Relaxed structures from a DFT study of Ce on Sc's site in ScAl7N8 (Cm)

They can include metastable forms and reference structures, such as a clean host or a free molecule. Learned potentials proposed many of the starting structures, and made any amorphous part.

A periodic cell (Al56CeN64Sc7, charge -1, atomic moments summing to 1.4 μB), relaxed in r2SCAN with forces of up to 0.16 eV/Å left:
128
Lattice="-10.0372 -6.3218 -0.0035 10.0372 -6.3218 0.0035 0.0141 -6.3218 10.9645" pbc="T T T"
Al 0.019 -9.458 0.04
N 1.991 -9.487 0.023
Al -5.038 -6.32 0.025
N -3.046 -6.317 0.014
N 2.07 -6.324 0.007
Al 5.05 -6.322 0.036
N 6.998 -6.316 0.022
N 2.019 -3.167 0.028
Al 0.039 -3.139 0.011
Al -2.481 -7.906 0.939
Al -2.472 -4.724 0.934
Al 2.627 -11.062 0.964
Al -2.501 -11.022 0.966
N -0.59 -7.961 0.989
Al -7.413 -7.902 0.961
Al 2.552 -7.888 0.95
Al 7.529 -7.938 0.964
N -5.535 -7.838 1.014
N 4.435 -7.804 1
N -5.537 -4.802 1.014
Al 2.56 -4.76 0.953
N 4.443 -4.843 1.004
N -0.58 -4.651 0.977
N -0.664 -10.832 1.075
N -0.683 -1.799 1.076
Al 0.027 -7.918 2.748
Al 0.029 -4.713 2.739
Al -4.992 -11.083 2.761
N -3.095 -11.077 2.78
N 1.952 -11.05 2.757
Al 0.033 -11.038 2.767
Al -9.997 -7.916 2.751
N -8.075 -7.924 2.763
Al -4.956 -7.887 2.767
N -3.055 -7.889 2.769
N 1.939 -7.923 2.76
Al 5.039 -7.885 2.762
N 6.933 -7.887 2.782
Al -4.954 -4.755 2.766
N -3.052 -4.75 2.764
N 1.941 -4.723 2.76
N -5.63 -6.32 3.549
Al 2.52 -12.647 3.643
N -0.613 -9.469 3.575
Al 7.544 -9.475 3.65
Al 2.5 -6.322 3.639
N 4.38 -6.323 3.553
N -0.613 -3.164 3.567
Al -2.437 -12.646 3.663
N -0.521 -12.642 3.683
Al -7.443 -9.485 3.662
N -5.529 -9.483 3.671
Al -2.495 -9.486 3.651
Al 2.588 -9.486 3.661
N 4.502 -9.486 3.673
Al -2.418 -6.319 3.66
N -0.506 -6.317 3.658
Sc 0.015 -15.794 5.485
N -2.947 -12.646 5.487
Al 0.038 -12.646 5.517
N 1.994 -12.646 5.502
N -7.954 -9.483 5.482
Al -4.973 -9.483 5.512
N -3.024 -9.48 5.503
Sc 0.014 -9.492 5.496
N 2.084 -9.486 5.483
Al 5.063 -9.486 5.513
N 7.012 -9.487 5.503
Sc -5.011 -6.324 5.483
N -2.939 -6.323 5.482
Al 0.038 -6.324 5.508
N 1.994 -6.323 5.495
Sc 5.022 -6.323 5.481
Al -2.456 -14.212 6.424
Al 2.558 -14.24 6.434
Al -2.456 -11.079 6.424
Al 2.558 -11.05 6.434
Al 7.582 -11.078 6.432
Al -7.474 -11.05 6.42
Al -2.45 -7.888 6.434
Al 2.565 -7.918 6.423
N -0.573 -4.823 6.443
N -0.575 -14.127 6.479
N -0.576 -11.167 6.474
N -5.592 -10.969 6.461
N 4.437 -10.973 6.468
N -5.601 -7.996 6.465
N 4.448 -8 6.464
N -0.567 -7.82 6.46
N -3.061 -14.245 8.23
Al 0.031 -14.205 8.237
N 1.942 -14.21 8.245
N -8.089 -11.084 8.228
N -3.068 -11.051 8.227
Al 0.029 -11.096 8.231
N 1.943 -11.081 8.245
Al -4.964 -11.04 8.214
Al 5.043 -11.038 8.227
N 6.938 -11.035 8.232
Al -4.996 -7.931 8.224
N -3.103 -7.934 8.229
Al 0.038 -7.894 8.242
N 1.96 -7.881 8.229
Al 5.077 -7.93 8.217
Al 0.029 -4.762 8.209
N -0.722 -6.319 8.863
N -0.632 -12.651 9.026
N -5.651 -9.493 9.015
N 4.393 -9.476 9.019
Al -2.434 -15.808 9.138
N -0.516 -15.803 9.141
Al 2.506 -15.814 9.124
Al -7.378 -12.645 9.109
N -5.476 -12.646 9.099
Al -2.519 -12.645 9.126
Al 2.587 -12.644 9.149
N 4.504 -12.645 9.146
Al 7.486 -12.647 9.099
Al -2.437 -9.488 9.133
N -0.532 -9.514 9.122
Al 2.511 -9.474 9.127
Ce -9.97 -12.653 10.945
N -2.967 -9.492 10.947
N -2.96 -15.791 10.952
Sc 5.018 -15.79 10.951
N -7.654 -12.641 10.957
Sc 0.011 -12.631 10.954
Sc 5.017 -9.498 10.955

A periodic cell (Al56CeN64Sc7, atomic moments summing to 0.8 μB), relaxed in r2SCAN with forces of up to 0.20 eV/Å left:
128
Lattice="-10.0372 -6.3218 -0.0035 10.0372 -6.3218 0.0035 0.0141 -6.3218 10.9645" pbc="T T T"
Al 0.03 -9.451 0.04
N 1.995 -9.488 0.026
N -7.725 -6.321 -0.002
Al -4.997 -6.322 0.027
N -3.035 -6.321 0.015
N 2.078 -6.322 0.001
Al 5.06 -6.322 0.033
N 7.028 -6.321 0.019
Al 0.029 -3.193 0.04
N 1.994 -3.155 0.027
Al -2.47 -7.908 0.946
Al -2.47 -4.735 0.946
Al 2.634 -11.059 0.965
Al -2.5 -11.018 0.968
N -0.583 -7.969 0.994
Al -7.404 -7.905 0.961
Al 2.561 -7.884 0.951
Al 7.537 -7.947 0.971
N -5.536 -7.833 1.006
N 4.446 -7.805 0.995
N -5.535 -4.81 1.006
Al 2.562 -4.76 0.95
N 4.446 -4.838 0.995
N -0.583 -4.674 0.995
N -0.646 -10.852 1.065
N -0.646 -1.791 1.064
N -8.088 -7.917 2.75
Al -4.992 -11.081 2.757
N -3.091 -11.075 2.776
Al 0.034 -11.023 2.777
N 1.949 -11.05 2.753
Al -4.957 -7.888 2.764
N -3.057 -7.887 2.767
Al 0.033 -7.916 2.753
N 1.945 -7.918 2.758
Al 5.045 -7.885 2.761
N 6.946 -7.89 2.779
Al -4.957 -4.755 2.764
N -3.058 -4.756 2.767
Al 0.033 -4.727 2.753
N 1.945 -4.726 2.758
Al 0.034 -1.621 2.777
N -5.633 -6.322 3.544
Al 2.52 -12.644 3.64
N -0.619 -9.466 3.572
Al 2.508 -6.322 3.644
N 4.388 -6.322 3.552
N -0.62 -3.177 3.572
Al -2.436 -12.644 3.661
N -0.514 -12.644 3.665
Al -7.448 -9.485 3.659
N -5.535 -9.481 3.666
Al -2.501 -9.481 3.652
Al 2.589 -9.482 3.663
N 4.502 -9.484 3.67
Al 7.536 -9.484 3.656
Al -2.421 -6.322 3.664
N -0.509 -6.322 3.664
Sc 0.016 -15.796 5.487
N -2.941 -12.643 5.484
Al 0.043 -12.644 5.514
N 1.997 -12.644 5.497
Sc 5.022 -12.644 5.485
N -7.953 -9.483 5.482
Al -4.98 -9.485 5.511
N -3.031 -9.485 5.5
Sc 0.016 -9.492 5.487
N 2.084 -9.483 5.486
Al 5.057 -9.481 5.514
N 7.006 -9.481 5.504
N -2.945 -6.322 5.482
Al 0.04 -6.322 5.503
N 1.994 -6.322 5.5
Sc 5.025 -6.322 5.482
Al -2.454 -14.21 6.426
Al 2.56 -14.238 6.431
Al -7.474 -11.051 6.425
Al -2.454 -11.076 6.426
Al 7.576 -11.074 6.425
Al 2.56 -11.05 6.431
Al -2.461 -7.892 6.422
Al 2.563 -7.915 6.428
N -0.578 -7.82 6.44
N -0.578 -4.824 6.439
N -0.572 -14.125 6.474
N -0.572 -11.162 6.474
N -5.592 -10.972 6.468
N 4.439 -10.97 6.469
N -5.598 -7.995 6.465
N 4.445 -7.994 6.471
Al -4.955 -14.249 8.218
N -3.055 -14.241 8.234
Al 0.039 -14.202 8.232
N 1.95 -14.213 8.245
N -8.092 -11.09 8.24
Al 0.04 -11.085 8.231
N 1.95 -11.075 8.245
Al -4.955 -11.038 8.218
N -3.055 -11.046 8.234
Al 5.047 -11.036 8.226
N 6.945 -11.033 8.231
Al -4.991 -7.929 8.222
N -3.092 -7.933 8.227
Al 0.03 -7.892 8.193
N 1.945 -7.875 8.244
Al 0.03 -4.753 8.193
N -0.701 -6.322 8.875
N -0.618 -12.643 9.026
N -5.643 -9.492 9.018
N 4.393 -9.474 9.022
Al -2.427 -15.805 9.137
N -0.507 -15.807 9.145
Al 2.514 -15.814 9.128
Al -7.367 -12.643 9.114
N -5.472 -12.644 9.113
Al -2.503 -12.643 9.127
Al 2.595 -12.644 9.142
N 4.514 -12.644 9.147
Al 7.485 -12.644 9.085
Al -2.427 -9.482 9.137
N -0.507 -9.481 9.145
Al 2.513 -9.474 9.128
Ce -9.978 -12.642 10.949
N -2.947 -15.791 10.954
Sc 5.033 -15.794 10.952
Sc 0.017 -12.643 10.957
N -2.947 -9.495 10.954
Sc 5.033 -9.493 10.953

A periodic cell (Al56CeN64Sc7, charge +2, atomic moments summing to 0.8 μB), relaxed in r2SCAN with forces of up to 0.17 eV/Å left:
128
Lattice="-10.0372 -6.3218 -0.0035 10.0372 -6.3218 0.0035 0.0141 -6.3218 10.9645" pbc="T T T"
N -2.937 -9.486 -0.001
N 1.993 -9.491 0.025
Al 0.059 -9.448 0.028
N -7.921 -6.322 0.022
Al -4.963 -6.322 0.035
N -3.019 -6.322 0.018
Sc 0.01 -6.322 0.007
Al 5.051 -6.322 0.026
N -2.937 -3.158 -0.001
Al 0.06 -3.197 0.029
N 1.994 -3.153 0.025
Al -2.461 -7.913 0.95
Al -2.461 -4.731 0.95
Al 2.592 -11.054 0.979
Al -2.504 -11.031 0.969
N -0.581 -10.961 1.019
N -0.576 -7.999 0.988
Al -7.444 -7.911 0.976
Al 2.571 -7.881 0.951
Al 7.532 -7.935 0.973
N -5.58 -7.81 0.992
N 4.461 -7.81 0.985
N -5.581 -4.834 0.992
Al 2.571 -4.763 0.952
N 4.461 -4.834 0.985
N -0.576 -4.645 0.989
N -0.582 -1.684 1.02
Al 0.043 -7.92 2.748
Al 0.043 -4.723 2.748
Al -4.989 -11.082 2.754
N -3.08 -11.082 2.761
Al 0.049 -11.041 2.792
N 1.946 -11.049 2.764
Al -9.988 -7.924 2.789
N -8.092 -7.917 2.76
Al -4.974 -7.884 2.756
N -3.069 -7.891 2.756
N 1.95 -7.919 2.753
Al 5.047 -7.883 2.758
N 6.957 -7.883 2.765
Al -4.974 -4.759 2.756
N -3.069 -4.753 2.755
N 1.95 -4.725 2.754
N -0.627 -9.481 3.537
N -5.641 -6.322 3.542
N 4.395 -6.322 3.549
N -0.627 -3.162 3.538
Al -2.512 -9.484 3.642
Al 7.525 -9.482 3.646
N -0.517 -6.322 3.646
Al 2.514 -6.322 3.638
Al -2.434 -12.644 3.666
N -0.515 -12.643 3.662
Al 2.519 -12.644 3.651
Al -7.448 -9.49 3.663
N -5.537 -9.483 3.66
Al 2.588 -9.475 3.667
N 4.5 -9.482 3.663
Al -2.436 -6.322 3.653
N -2.938 -12.644 5.484
Al 0.045 -12.643 5.521
N 1.992 -12.643 5.503
Sc 5.009 -12.643 5.482
N -7.969 -9.487 5.485
Al -4.982 -9.49 5.505
N -3.029 -9.492 5.492
Sc 0 -9.496 5.462
N 2.068 -9.478 5.488
Al 5.055 -9.475 5.509
N 7.007 -9.473 5.495
Sc 10.038 -9.469 5.466
N -2.954 -6.322 5.475
Al 0.045 -6.322 5.476
N 1.991 -6.322 5.496
Sc 5.029 -6.322 5.482
Al -2.455 -14.208 6.427
Al 2.557 -14.24 6.428
Al -7.47 -11.054 6.415
Al -2.455 -11.079 6.427
Al 7.556 -11.068 6.403
Al 2.557 -11.047 6.429
Al -2.482 -7.898 6.4
Al 2.567 -7.912 6.418
N -0.591 -7.813 6.426
N -0.591 -4.83 6.425
N -0.569 -14.132 6.479
N -0.569 -11.155 6.478
N -5.594 -10.975 6.475
N 4.436 -10.962 6.463
N -5.601 -8.003 6.459
N 4.443 -7.989 6.478
Al -9.979 -11.004 8.128
Al 0.058 -7.961 8.131
Al -4.962 -14.244 8.226
N -3.058 -14.24 8.242
Al 0.049 -14.198 8.233
N 1.954 -14.214 8.248
N -8.099 -11.09 8.248
Al 0.05 -11.089 8.232
N 1.955 -11.073 8.248
Al -4.962 -11.043 8.226
N -3.058 -11.047 8.242
Al 5.033 -11.026 8.217
N 6.94 -11.024 8.215
Al -5.004 -7.94 8.213
N -3.097 -7.942 8.211
N 1.938 -7.876 8.251
N -0.733 -6.322 8.745
N -0.606 -12.643 9.039
Al 7.381 -12.643 9.047
N -5.639 -9.494 9.028
N 4.398 -9.472 9.032
Al -2.431 -15.805 9.135
Al 2.524 -15.805 9.13
Al -7.393 -12.643 9.11
N -5.511 -12.644 9.147
Al -2.493 -12.644 9.125
Al 2.601 -12.644 9.14
N 4.533 -12.644 9.141
Al -2.431 -9.482 9.135
Al 2.524 -9.481 9.13
N -0.504 -15.83 9.152
N -0.504 -9.457 9.152
Ce -0.057 -6.324 10.767
Sc -4.997 -15.799 10.956
N 2.097 -12.644 10.962
N 7.091 -12.644 10.956
Sc -4.998 -9.489 10.956

A periodic cell (Al28CeN32Sc3, charge +2, net moment 1 μB), relaxed in HSE06 with forces of up to 0.15 eV/Å left:
64
Lattice="-5.0116 6.3218 5.4805 5.0116 6.3218 -5.4805 -5.0257 6.3218 -5.484" pbc="T T T"
Al 0.038 11.04 -8.169
N -0.639 9.484 -7.41
Al -2.516 9.485 -7.307
Al -2.445 12.643 -7.293
N -0.526 12.643 -7.307
N -2.914 6.322 -5.466
N 2.062 6.322 -5.473
N -3.038 9.469 -5.455
Sc -0.005 9.473 -5.496
N 2.058 9.484 -5.47
Sc -5.026 12.643 -5.474
N -2.961 12.643 -5.474
N -3.038 15.818 -5.455
Al 0.04 6.321 -5.434
Al -4.974 9.523 -5.447
Al -4.974 15.764 -5.447
N -0.552 7.816 -4.482
Al -2.431 7.906 -4.506
Al 2.506 7.944 -4.501
N -5.609 8.004 -4.465
N -5.611 10.976 -4.492
Al -2.482 11.075 -4.544
N -0.593 11.147 -4.517
Al -2.482 14.212 -4.544
N -5.611 14.311 -4.492
N -5.609 17.283 -4.465
Al 0.068 10.985 -2.816
N -3.07 4.726 -2.715
Al 0.034 4.771 -2.711
N 1.936 4.753 -2.702
Al -4.973 7.924 -2.689
N -3.07 7.917 -2.715
Al 0.034 7.872 -2.711
N 1.937 7.89 -2.702
Al -5 11.023 -2.741
N -3.099 11.027 -2.737
Al -5 14.263 -2.741
N -3.099 14.259 -2.737
N -0.729 12.643 -2.226
N -0.625 6.321 -1.914
N -5.65 9.481 -1.929
Al -2.677 12.643 -1.897
N -0.519 3.141 -1.805
Al -2.441 3.159 -1.815
Al -2.506 6.322 -1.83
Al -7.527 9.48 -1.826
Al -2.44 9.484 -1.815
N -0.518 9.502 -1.805
Al -7.394 12.643 -1.845
N -5.493 12.643 -1.814
Ce -0.065 12.643 -0.138
Al -4.978 6.322 0.016
N -3.036 6.321 0.022
Sc -5.017 9.492 -0.016
N -2.954 9.48 0.01
Al -2.461 4.735 0.939
Al -2.461 7.908 0.939
N -5.604 7.817 0.964
Al -2.506 11.02 0.98
Al -7.443 11.058 0.974
N -5.564 11.149 0.999
Al -4.943 7.98 2.665
N -3.066 4.763 2.774
N -3.066 7.879 2.774

A periodic cell (Al28CeN32Sc3, charge +1), relaxed in HSE06:
64
Lattice="-5.0116 6.3218 5.4805 5.0116 6.3218 -5.4805 -5.0257 6.3218 -5.484" pbc="T T T"
Al 0.021 11.017 -8.178
N -0.644 9.463 -7.405
Al -2.527 9.471 -7.315
Al -2.446 12.643 -7.305
N -0.528 12.643 -7.329
N -2.836 6.321 -5.479
N 2.045 6.321 -5.462
Al -4.995 9.53 -5.45
N -3.046 9.467 -5.459
Sc 0 9.479 -5.493
N 2.054 9.497 -5.484
Sc -5.021 12.643 -5.488
N -2.957 12.643 -5.484
Al -4.995 15.756 -5.45
N -3.046 15.82 -5.46
Al 0.043 6.321 -5.445
N -0.538 7.819 -4.483
Al -2.411 7.909 -4.517
Al 2.501 7.952 -4.51
N -5.645 8.069 -4.451
N -5.615 10.996 -4.493
Al -2.472 11.075 -4.548
N -0.591 11.144 -4.53
Al -2.472 14.212 -4.548
N -5.615 14.29 -4.493
N -5.645 17.218 -4.451
Al 0.025 11.059 -2.79
N -3.08 4.727 -2.732
N 1.933 4.748 -2.701
Al 0.034 4.761 -2.714
Al -4.991 7.949 -2.698
N -3.081 7.916 -2.732
Al 0.033 7.882 -2.714
N 1.933 7.895 -2.701
Al -4.987 11.04 -2.742
N -3.087 11.035 -2.74
Al -4.987 14.246 -2.742
N -3.087 14.252 -2.74
N -0.68 12.643 -2.046
N -0.633 6.321 -1.927
N -5.655 9.502 -1.925
Al -7.395 12.643 -1.852
Al -2.572 12.643 -1.886
N -0.522 3.144 -1.816
Al -2.44 3.158 -1.825
Al -2.516 6.322 -1.841
Al -7.538 9.494 -1.835
Al -2.44 9.485 -1.825
N -0.522 9.498 -1.816
N -5.494 12.643 -1.823
Al -4.99 6.322 0.009
N -3.044 6.321 0.009
Sc -5.012 9.485 -0.013
N -2.957 9.467 -0.004
Ce -0.011 12.644 -0.025
Al -2.47 4.741 0.939
N -5.602 7.82 0.95
Al -2.47 7.902 0.939
Al -2.511 11.012 0.971
Al -7.422 11.056 0.963
N -5.55 11.146 0.998
Al -4.987 7.905 2.691
N -3.08 4.769 2.763
N -3.08 7.874 2.763

A periodic cell (Al28CeN32Sc3, net moment 1 μB), relaxed in HSE06 with forces of up to 0.22 eV/Å left:
64
Lattice="-5.0116 6.3218 5.4805 5.0116 6.3218 -5.4805 -5.0257 6.3218 -5.484" pbc="T T T"
Al 0.011 11.007 -8.186
N -0.641 9.452 -7.386
Al -2.522 9.47 -7.312
Al -2.438 12.646 -7.305
N -0.523 12.647 -7.33
N -2.694 6.323 -5.483
N 2.001 6.328 -5.46
N -3.047 9.466 -5.457
Sc 0.013 9.48 -5.486
N 2.059 9.509 -5.49
N -2.95 12.646 -5.482
Sc -5.013 12.651 -5.493
N -3.044 15.825 -5.456
Al 0.009 6.325 -5.441
Al -5.007 9.53 -5.43
Al -5.005 15.779 -5.437
N -0.519 7.839 -4.463
Al -2.392 7.903 -4.519
Al 2.504 7.951 -4.507
N -5.614 11.023 -4.495
Al -2.466 11.075 -4.546
N -0.587 11.142 -4.543
Al -2.467 14.218 -4.547
N -5.612 14.282 -4.499
N -5.681 8.133 -4.413
N -5.684 17.163 -4.409
Al 0.013 11.082 -2.784
N -3.081 4.729 -2.73
Al 0.037 4.757 -2.699
N 1.93 4.751 -2.687
N -3.086 7.918 -2.735
Al 0.036 7.892 -2.7
N 1.93 7.899 -2.685
Al -5.004 7.967 -2.705
Al -4.986 11.046 -2.744
N -3.092 11.03 -2.744
Al -4.984 14.252 -2.748
N -3.09 14.263 -2.743
N -0.717 12.65 -2.117
N -0.637 6.324 -1.926
N -5.657 9.522 -1.908
Al -2.564 12.646 -1.879
N -0.516 3.141 -1.81
Al -2.435 3.161 -1.827
Al -2.521 6.326 -1.845
Al -7.539 9.505 -1.832
Al -2.44 9.486 -1.828
N -0.524 9.502 -1.814
Al -7.376 12.649 -1.849
N -5.476 12.65 -1.843
Al -4.991 6.323 0.005
N -3.044 6.326 0.009
Sc -5.001 9.494 -0.01
N -2.957 9.466 -0.01
Ce -9.999 12.637 -0.025
Al -2.468 4.745 0.942
N -5.6 7.83 0.928
Al -2.466 7.909 0.94
Al -2.507 11.024 0.97
Al -7.404 11.065 0.963
N -5.531 11.133 1.019
Al -4.998 7.89 2.683
N -3.08 4.777 2.76
N -3.081 7.879 2.76

A periodic cell (Al28CeN32Sc3, charge -1, net moment 2 μB), relaxed in HSE06 with forces of up to 0.14 eV/Å left:
64
Lattice="-5.0116 6.3218 5.4805 5.0116 6.3218 -5.4805 -5.0257 6.3218 -5.484" pbc="T T T"
Al -0.001 11.026 -8.187
N -0.642 9.452 -7.389
Al -2.524 9.473 -7.312
Al -2.444 12.643 -7.294
N -0.531 12.643 -7.284
Al -0.032 6.321 -5.462
N 1.965 6.322 -5.468
Al -5.001 9.454 -5.453
N -3.025 9.487 -5.454
Sc -0.005 9.485 -5.482
N 2.04 9.499 -5.495
N -2.95 12.643 -5.471
Al -5 15.835 -5.454
N -3.024 15.798 -5.455
N -0.523 7.836 -4.468
Al -2.402 7.907 -4.532
Al 2.491 7.93 -4.514
N -5.602 10.985 -4.52
Al -2.457 11.079 -4.537
N -0.576 11.142 -4.514
Al -2.457 14.207 -4.537
N -5.601 14.304 -4.52
N -5.715 8.099 -4.391
N -5.715 17.189 -4.39
Al -4.987 11.029 -2.764
Al -4.987 14.258 -2.764
N -3.091 4.732 -2.739
Al 0.029 4.766 -2.707
N 1.92 4.755 -2.683
Al -5.012 7.939 -2.707
N -3.091 7.911 -2.739
Al 0.029 7.876 -2.707
N 1.92 7.887 -2.683
N -3.095 11.024 -2.742
Al 0.017 11.065 -2.744
N -3.095 14.263 -2.742
N -0.731 12.644 -2.117
N -0.648 6.321 -1.927
N -5.653 9.513 -1.909
Al -7.374 12.643 -1.868
N -5.477 12.643 -1.879
Al -2.571 12.643 -1.872
Al -2.447 3.167 -1.83
N -0.54 3.179 -1.826
Al -2.525 6.321 -1.85
Al -7.536 9.492 -1.832
Al -2.448 9.476 -1.83
N -0.541 9.462 -1.827
Ce -9.939 12.643 -0.06
Al -4.982 6.321 0.037
N -3.034 6.322 0.008
Sc 0.012 6.322 -0.012
Sc -5.017 9.48 -0.003
N -2.972 9.466 -0.014
N -7.647 12.644 -0.02
Al -2.457 4.727 0.93
Al -2.457 7.916 0.93
Al -7.414 11.058 0.947
N -5.588 7.822 0.965
Al -2.521 11.034 0.967
N -5.535 11.128 1.012
N -3.066 4.763 2.746
Al -4.995 7.9 2.734
N -3.067 7.88 2.746

A periodic cell (Al28CeN32Sc3, charge -2, net moment 3 μB), relaxed in HSE06 with forces of up to 0.20 eV/Å left:
64
Lattice="-5.0116 6.3218 5.4805 5.0116 6.3218 -5.4805 -5.0257 6.3218 -5.484" pbc="T T T"
Al -0.017 10.993 -8.191
N -0.645 9.431 -7.386
Al -2.528 9.466 -7.311
Al -2.461 12.629 -7.291
N -0.579 12.564 -7.316
Al -2.546 15.834 -7.299
Al -0.034 6.309 -5.452
Al -4.976 9.397 -5.454
Sc -0.011 9.528 -5.477
N 2.038 9.493 -5.475
N -2.978 12.664 -5.466
N 1.974 6.326 -5.44
Ce -4.925 6.353 -5.428
N -2.978 9.52 -5.445
Al -5.026 15.773 -5.438
N -3.067 15.816 -5.443
Al -2.375 7.924 -4.552
N -0.501 7.855 -4.482
Al 2.503 7.938 -4.478
N -5.585 10.953 -4.514
Al -2.437 11.117 -4.533
N -0.559 11.211 -4.535
Al -2.483 14.219 -4.5
N -5.592 14.259 -4.506
N -5.712 17.136 -4.401
N -5.705 8.105 -4.289
N -3.053 7.918 -2.775
Al -4.988 11.037 -2.757
Al 0.006 11.1 -2.773
N -3.105 4.738 -2.744
N 1.906 4.743 -2.68
Al 0.019 4.766 -2.732
Al 0.028 7.895 -2.713
N 1.909 7.894 -2.659
N -3.089 11.035 -2.733
Al -4.991 14.239 -2.745
N -3.109 14.26 -2.701
Al -4.994 7.951 -2.55
N -0.721 12.608 -2.02
Al -2.523 6.333 -1.858
N -0.642 6.336 -1.949
N -5.712 9.584 -1.904
N -5.481 12.644 -1.87
Al -7.381 12.656 -1.863
Al -2.457 3.182 -1.815
N -0.573 3.236 -1.812
Al -2.44 9.477 -1.829
N -0.521 9.495 -1.825
Al -2.56 12.641 -1.834
N -2.982 6.294 0.01
Sc -0.015 6.283 -0.02
Al -4.958 6.455 -0.008
Sc -4.977 9.362 -0.034
N -2.916 9.478 -0.011
N -7.628 12.636 -0.01
Al -2.442 4.715 0.946
Al -2.451 7.906 0.914
Al -7.377 11.045 0.954
Al -2.521 11.027 0.974
N -5.515 11.101 0.99
N -5.648 7.826 1.101
N -3.051 7.885 2.727
N -3.093 4.781 2.759
Al -4.995 7.905 2.853

A periodic cell (Al28CeN32Sc3, charge -3, net moment 2 μB), relaxed in HSE06 with forces of up to 0.11 eV/Å left:
64
Lattice="-5.0116 6.3218 5.4805 5.0116 6.3218 -5.4805 -5.0257 6.3218 -5.484" pbc="T T T"
Al -0.02 10.926 -8.226
N -0.645 9.398 -7.39
N -0.627 12.441 -7.399
Al -2.525 9.461 -7.318
Al -2.474 12.606 -7.309
Al -0.026 6.309 -5.459
N 2.034 9.494 -5.471
Sc -0.017 9.571 -5.481
N -2.991 12.674 -5.478
Al -5.028 15.762 -5.472
N 1.981 6.328 -5.425
Al -4.964 9.4 -5.427
N -2.952 9.53 -5.448
N -3.079 15.817 -5.446
Ce -4.941 6.368 -5.325
Al -2.357 7.928 -4.568
N -0.484 7.867 -4.507
Al 2.507 7.951 -4.461
N -5.568 10.96 -4.508
Al -2.423 11.141 -4.539
N -0.552 11.261 -4.538
Al -2.484 14.222 -4.492
N -5.582 14.255 -4.517
N -5.718 17.096 -4.431
N -5.708 8.133 -4.229
N -3.104 4.722 -2.757
N -3.029 7.91 -2.807
Al -4.98 11.054 -2.756
Al 0.005 11.128 -2.771
Al -4.991 14.224 -2.751
N 1.884 4.722 -2.698
Al 0.004 4.754 -2.741
Al 0.022 7.896 -2.731
N 1.899 7.895 -2.655
N -3.078 11.048 -2.734
N -3.114 14.251 -2.689
Al -4.995 7.933 -2.407
N -0.642 6.336 -1.975
Al -2.528 6.333 -1.866
N -0.527 9.493 -1.853
N -5.733 9.656 -1.893
Al -7.391 12.65 -1.865
N -0.704 12.603 -1.948
N -5.487 12.651 -1.87
Al -2.453 3.176 -1.809
N -0.577 3.248 -1.782
Al -7.556 9.522 -1.82
Al -2.449 9.467 -1.846
Al -2.543 12.641 -1.816
Al -4.954 6.573 -0.102
N -2.916 6.275 0.008
Sc -0.036 6.278 -0.039
Sc -4.982 9.316 -0.042
N -2.912 9.476 -0.026
N -7.648 12.638 -0.018
Al -2.428 4.71 0.95
Al -2.451 7.899 0.899
Al -7.371 11.04 0.939
Al -2.525 11.011 0.965
N -5.52 11.115 0.986
N -5.674 7.852 1.19
N -3.099 4.781 2.75
N -3.045 7.883 2.72
Al -4.99 7.902 2.907

A periodic cell (Al28CeN32Sc3, charge -2, net moment 1 μB), relaxed in HSE06 with forces of up to 0.10 eV/Å left:
64
Lattice="-5.0116 6.3218 5.4805 5.0116 6.3218 -5.4805 -5.0257 6.3218 -5.484" pbc="T T T"
Al -0.014 10.988 -8.191
N -0.634 9.43 -7.383
Al -2.517 9.469 -7.309
Al -2.46 12.633 -7.29
N -0.577 12.562 -7.321
Al -2.55 15.838 -7.298
Al -0.022 6.309 -5.458
Al -4.967 9.392 -5.463
Sc -0.015 9.526 -5.472
N 2.035 9.492 -5.477
N -2.971 12.662 -5.464
Ce -4.958 6.341 -5.424
N 1.98 6.324 -5.435
N -2.964 9.517 -5.444
Al -5.02 15.784 -5.449
N -3.064 15.816 -5.439
N -0.505 7.846 -4.484
Al -2.382 7.918 -4.55
Al 2.503 7.942 -4.478
N -5.585 10.954 -4.518
Al -2.435 11.114 -4.528
N -0.557 11.21 -4.522
Al -2.476 14.218 -4.498
N -5.584 14.265 -4.519
N -5.711 17.127 -4.395
N -5.704 8.097 -4.293
N -3.104 4.741 -2.75
N -3.06 7.914 -2.77
Al -4.993 11.035 -2.759
Al 0.011 11.109 -2.758
Al -4.991 14.238 -2.753
N 1.908 4.747 -2.681
Al 0.018 4.769 -2.733
Al 0.026 7.893 -2.713
N 1.908 7.897 -2.662
N -3.094 11.036 -2.731
N -3.109 14.262 -2.702
Al -4.999 7.955 -2.55
N -0.644 6.337 -1.95
N -0.73 12.611 -2.014
Al -2.525 6.331 -1.855
N -5.716 9.582 -1.9
N -5.485 12.646 -1.87
Al -7.387 12.656 -1.86
Al -2.457 3.184 -1.818
N -0.578 3.247 -1.819
Al -2.446 9.476 -1.833
N -0.528 9.494 -1.834
Al -2.566 12.641 -1.837
N -2.979 6.299 0.01
Sc -0.009 6.282 -0.023
Al -4.957 6.448 -0.003
Sc -4.98 9.363 -0.027
N -2.916 9.474 -0.015
N -7.665 12.637 -0.011
Al -2.44 4.715 0.941
Al -2.445 7.907 0.917
Al -7.376 11.048 0.948
Al -2.518 11.018 0.976
N -5.513 11.111 0.988
N -5.642 7.825 1.107
N -3.039 7.891 2.727
N -3.088 4.781 2.753
Al -4.986 7.906 2.869
